PBE gives Ge2NPO in No. 9 (remark: doubtful) a direction-averaged hole mass mh (harmonic mean) of 1.496 m0.
AM05 predicts that MgCd2Zn3O6 in C2 has a direction-averaged hole mass mh (harmonic mean) of 0.410 m0.
r²SCAN predicts that Cu3AlIn2O6 (copper aluminum indium oxide) in No. 12 (remark: doubtful) has a direction-averaged hole mass mh (harmonic mean) of 4.721 m0.
PBE predicts that rhombohedral AlLaO3 in No. 167 has a direction-averaged hole mass mh (harmonic mean) of 1.634 m0 and an ω_max(Γ) of the simulation cell of 727.1 cm-1.
r2SCAN+rVV10 predicts that Be10ZnCdO12 (beryllium zinc cadmium oxide) in No. 1 (remark: doubtful) has a direction-averaged hole mass mh (harmonic mean) of 1.808 m0.
PBE gives KYC4 (potassium yttrium carbide) in No. 12 a direction-averaged hole mass mh (harmonic mean) of 2.632 m0, a G_Hill of 18.46 GPa, an E_VRH of 48.04 GPa, a Hill-averaged Poisson ratio of 0.301 and a polycrystalline longitudinal sound velocity of 4.936 km/s.
PBEsol+D3 predicts that a 2D slab of BiTeI in No. 186 (2 ML) has a direction-averaged hole mass mh (harmonic mean) of 0.901 m0.
PBE gives Mg2HgZn2Te5 (magnesium mercury zinc telluride) in No. 160 a direction-averaged hole mass mh (harmonic mean) of 0.187 m0.